First-principles data

| Formula | Symmetry | System | Functional | Remark | Result |
|---|---|---|---|---|---|
| indium zinc oxide (amorphous, 1 In per 5 Zn) | - | Zn atom (bonded to 5 O; 2.81 Å from the defect) at interstitial H (charge +1; as a hydroxyl; nearest metals Zn at 2.3 Å, Zn at 2.4 Å, Zn at 2.5 Å, Zn at 2.5 Å and Zn at 2.8 Å) | DFT-r2SCAN | not checked against measurements; a learned potential made the glass; without the cell's charged background, about 0.2 eV higher per unit of positive charge; with the core hole its sign may differ | initial-state Zn 1s binding-energy shift (relative to its element's mean in the defect-free film) -0.09 eV; initial-state Zn 1s binding-energy shift (relative to the same atom without the defect) 0.04 eV |
| breaking of the Si-Ge bond in a cluster model of SiGe, SiH2(GeH3)-GeH3, on reaction with OH⁻ in the aqueous phase | - | +1 explicit H2O, [etchant] = 1 M, associative route | DLPNO-CCSD(T)/CBS//B3LYP-D4 plus ωB97M-V/SMD solvation | this method missed its lab check; with so few waters the separated reactants lie too high, so the etchant seems too reactive | Gibbs energy of the product complex relative to the separated reactants (25 °C) -68.2 kJ/mol |
| an S vacancy with added NH near the interface of amorphous HfO2 on monolayer WS2 | - | 1.5 Å into the monolayer WS2 from interface 1 | TASK | one site in one model; one charge is only metastable; the passivant doesn't stay bonded at the defect; includes a wider rearrangement of the stack; the same calculation in HSE06 missed its lab check | transition level above valence band of monolayer WS2 (+2/+1) -0.53 eV |
| indium gallium oxide (amorphous, 1 In per 2 Ga) | - | Ga atom (bonded to 4 O; 3.79 Å from the defect) at an O vacancy (charge 0; the missing O was bonded to 2 In and 2 Ga; nearest metals Ga at 1.5 Å, In at 1.8 Å, In at 2.2 Å, Ga at 2.5 Å and Ga at 3.7 Å) | LAK on r2SCAN geometries | such values missed their lab check; a learned potential made the glass; the sign means little, as η is near 1 | quadrupole coupling C_Q of ⁷¹Ga 14.9 MHz |
| cubic GaSb | #216 | relaxed shear on the (111) plane in the [11-2] direction at a fixed hydrostatic pressure of −2 GPa, stress and strain measured from equilibrium at that pressure | DFT-r2SCAN | not checked against measurements | ideal shear strength (first peak of the true stress) 4.26 GPa; engineering shear strain at the peak stress 35 % |
| monoclinic As2Se3 | #12 | Nb-for-As substitution, Wyckoff position 4i, 6-fold coordinated by Se, average bond length 2.68 Å | DD-RSH-CAM | - | distance from the Nb atom to its nearest neighbour, Se (charge +2) 2.42 Å; displacement of the Nb atom from the lattice site (charge +2) 0.01 Å; distance from the Nb atom to its nearest neighbour, Se (charge +1) 2.53 Å; displacement of the Nb atom from the lattice site (charge +1) 0.10 Å; distance from the Nb atom to its nearest neighbour, Se (charge 0) 2.62 Å; displacement of the Nb atom from the lattice site (charge 0) 0.15 Å |
| 2H-WS2 | - | Cl-for-S substitution, M_tot = 0 μ_B at q = +1, M_tot = 1 μ_B at q = 0 | DFT-HSE06 | from an extrapolated curve; such values missed their lab check | relaxation energy (charge 0, from the geometry of charge +1) 0.20 eV; Huang Rhys factor (charge 0, from the geometry of charge +1) 12 |
| non-crystalline In–Ga–Zn oxide with [In]:[Ga]:[Zn] = 1:1:4 | - | O atom (bonded to 1 In and 3 Zn at 1.93 to 2.12 Å), melt-quench model no. 5, without defects | HSE06 on r2SCAN geometries | such values missed their lab check; a learned potential made the glass | quadrupole coupling C_Q of ¹⁷O 3.58 MHz |